Computed values

r²SCAN predicts that TlV3O8 in P21/m, no. 11 has a formation energy of -2.34 eV/atom.
r²SCAN gives Mg2Ir5CuB2 in P4/mbm, no. 127 a formation energy of -0.42 eV/atom.
r²SCAN gives ZnScF5 in C2/c, no. 15 a formation energy of -3.48 eV/atom.
r²SCAN gives NiRh5Ir6 in Immm, no. 71 a formation energy of 0.01 eV/atom.
r²SCAN predicts that Ag2AuSbS4 in Pmn21, no. 31 has a formation energy of -0.11 eV/atom.
r²SCAN gives Sr4Ir2In3 in C2/m, no. 12 a formation energy of -0.42 eV/atom.
r²SCAN predicts that UCoGe in P63/mmc, no. 194 has a formation energy of -0.39 eV/atom.
r2SCAN+rVV10 gives CaTeO3·H2O in P21/c a formation energy of -1.77 eV/atom.
r2SCAN+U gives Na2NpBr6 in P42/mnm, no. 136 a formation energy of -1.71 eV/atom.
r²SCAN gives Zr2GaSb3 in P-4m2 a formation energy of -0.66 eV/atom.
r²SCAN gives rhombohedral C3S in R3m, no. 160 a formation energy of -3.24 eV/atom. In experiments on Ca3SiO5 (R3m), the formation enthalpy is -700.6 kcal/mol (hatrurite).
r²SCAN predicts that Ca2Fe2Co3C4 in Fmmm, no. 69 has a formation energy of 0.01 eV/atom.
r²SCAN gives L12 HoAl3 a formation energy of -0.46 eV/atom.
r2SCAN+rVV10 predicts that Pb3O2(SO3) in Cmc21, no. 36 has a formation energy of -1.38 eV/atom.
r²SCAN predicts that HgVAsO6 in P312 has a formation energy of -1.53 eV/atom.
r²SCAN gives LaZr2Zn in P4mm, no. 99 a formation energy of -0.06 eV/atom.
r²SCAN gives Fr3La(PO4)2 in P-3m1, no. 164 a formation energy of -2.72 eV/atom.
r²SCAN predicts that Li3Tb2TmSe6 in C2/m, no. 12 has a formation energy of -1.96 eV/atom.
r²SCAN predicts that Eu3MgTa2O9 in P-3m1, no. 164 has a formation energy of -3.26 eV/atom.
r²SCAN predicts that Y6AgGe2S14 in P1 has a formation energy of -1.67 eV/atom.
r²SCAN gives MgCuAs in P63mc a formation energy of -0.40 eV/atom.
r2SCAN+rVV10 predicts that K2LiAgTe2 in Ibam has a formation energy of -0.99 eV/atom.
r2SCAN+rVV10 gives C10H18AuClCuN4O4 in C2221, no. 20 a formation energy of -0.11 eV/atom.
r2SCAN+rVV10 gives Sn2SbTe4 in Cmmm, no. 65 a formation energy of -0.18 eV/atom.